compound, functional, shortest bond from adsorbate C to surface Pt [Å], longest C-C bond length within the adsorbate [Å]
cyclo[CH2CH2CH2CH2CH](ads) on Pt(111), rev-vdW-DF2, 2.12, 1.55